With r2SCAN+rVV10, we obtain for Ag1 Ga1 Ge2 Se6 [Cc, monoclinic] a bulk modulus K of 29 GPa. With r2SCAN+rVV10, we obtain for C9H10N4S2 [P-1, triclinic] a bulk modulus K of 11 GPa.